## Ti$_2$TaMn$_3$ in P4/mmm, No. 123
TASK results
calculated band-gap energy: 0.00 eV

## In$_2$CdGeSe$_4$ in I-42m, No. 121
rMS-RPBEl results
calculated band-gap energy: 0.25 eV

## V5Se4 in I4/m
HSE06 results
calculated band-gap energy: 0.00 eV

## InGaSeTe in P3m1, No. 156, two-dimensional crystal, 1 layer
HSE06+D3 results
calculated band-gap energy: 1.24 eV

## Ti$_3$Rh$_2$Pt$_2$ in C2/m, No. 12
SG4 results
calculated band-gap energy: 0.00 eV

## (110) Zr$_4$FeGa surface in P4/mcc, No. 124, 9.1 Å film
N12 results
calculated band-gap energy: 0.00 eV

## PtSnMoS$_6$ in P312, No. 149, two-dimensional crystal, 1 layer
HSE06 results
calculated band-gap energy: 0.67 eV

## TiAu3Zn2 in P4/mmm
GGA-PBEsol results
calculated band-gap energy: 0.00 eV

## rhombohedral SrUO$_4$
mBJ results
calculated band-gap energy: 2.30 eV

## Hf$_4$Zr$_2$AlAs$_2$ in Amm2, No. 38
HSE06 results
calculated band-gap energy: 0.00 eV

## Ge2Si3 in C2/c, (110) surface, 14.0 Å film, hydrogen-capped
HSEsol results
calculated band-gap energy: 1.48 eV

## MgLaIrSi2 in I-4m2, (100) surface, 6.2 Å film
r²SCAN results
calculated band-gap energy: 0.00 eV

## ordered SrMg$_{0.8}$Zn$_{0.2}$ in P4/mmm, No. 123
HSE06 results
calculated band-gap energy: 0.00 eV

## (10-10) Sc$_3$NiAl$_3$Si$_2$ surface in P-62m, No. 189, 17.0 Å film
vdW-DF2 results
calculated band-gap energy: 0.00 eV

## (010) Pt$_2$B surface in Fddd, No. 70, 8.6 Å film
HSE06 results
calculated band-gap energy: 0.00 eV

## ZrTi$_2$N$_4$ in Cmcm, No. 63
HSE06 results
calculated band-gap energy: 0.00 eV